{"compound": "magnesium imide (MgNH)", "space_group": "P6/m, hexagonal", "system": "self-trapped hole polaron", "method": "r²SCAN", "self-trapping energy [eV]": 0.41, "level position above the VBM [eV]": 1.30, "lattice distortion energy [eV]": 0.89, "hopping activation energy E_a [eV]": 0.08}
{"compound": "B2 ScZn", "space_group": "Pm-3m", "system": "neutral Zn vacancy, Zn-rich", "method": "r²SCAN", "formation energy before geometry optimization [eV]": 1.81, "change in net magnetic moment [μB]": 0.0}
{"compound": "AlGa2N3", "space_group": "Imm2, orthorhombic", "system": "Al-on-Ga antisite, under the most favorable growth conditions for the defect", "method": "r2SCAN with HSE06 band edges", "defect formation energy at mid-gap [eV]": -0.04}
{"compound": "smithsonite (zinc carbonate)", "system": "(10-14) face, terminated by O over ZnCO", "method": "r²SCAN", "occupied surface-state energy referenced to the valence band top [eV]": 0.35, "average surface stress (f_xx + f_yy)/2 (positive in tension) [N/m]": 1.9}
{"compound": "Rh3YO6 (110) surface", "space_group": "Cmmm, orthorhombic", "system": "terminated by O over 2 Rh", "method": "r²SCAN", "vacuum work function [eV]": 3.91}
{"compound": "W2C", "space_group": "P-31m", "system": "dilute Au solute", "method": "r²SCAN", "remark": "it replaces W; with a chemical potential of 0.0 eV for the replaced atom", "solution energy E_sol (elemental solute reference) [eV]": 2.61}
{"compound": "trirutile zinc antimonate", "system": "Si dopant on a Sb site", "method": "r2SCAN with HSE06 band edges", "no. of unpaired e⁻ (charge 0)": 1, "no. of unpaired e⁻ (charge -1)": 0.00}
{"compound": "MgGa2O4", "space_group": "P4122", "system": "self-trapped electron", "method": "r²SCAN", "remark": "no self-trapped carrier was found", "self-trapping energy [eV]": 0.00}